Calculated properties

Q: What does rev-vdW-DF2 give for subsurface N_i in Al₃Ta(110) (Al termination) (the most weakly bound atom of an adsorbed layer of 4.3 N atoms/nm² (3 per cell), with the others left on the surface, most stable site up to 2.15 Å deep) (remark: this method missed its lab check on pure metals)?
A: The energy relative to N on the surface is 0.14 eV.

Task: estimate the rev-vdW-DF2 result for subsurface interstitial N under the Al/Rh-terminated RhAl(110) surface (the most weakly bound atom of an adsorbed layer of 5.3 N atoms/nm² (4 per cell), with the others left on the surface, most stable site up to 2.15 Å deep) (remark: this method missed its lab check on pure metals; reference state: metastable, as a structure with two adatoms bonded lies lower).
Answer: energy relative to N on the surface 0.97 eV

Task: estimate the RPBE on rescaled rev-vdW-DF2 geometries result for interstitial N in the subsurface of Si-terminated tetragonal WSi₂(112) (the most weakly bound atom of an adsorbed layer of 4.8 N atoms/nm² (4 per cell), with the others left on the surface, most stable site up to 2.15 Å deep) (remark: the same calculation in rev-vdW-DF2 missed its lab check on pure metals).
Answer: energy relative to N on the surface 1.81 eV

Q: What does RPBE on rescaled rev-vdW-DF2 geometries give for subsurface N_i in Al₃Ti(110) (Al termination) (the most weakly bound atom of an adsorbed layer of 5.7 N atoms/nm² (4 per cell), with the others left on the surface, most stable site up to 2.15 Å deep) (remark: the same calculation in rev-vdW-DF2 missed its lab check on pure metals)?
A: The energy relative to N on the surface is 0.15 eV.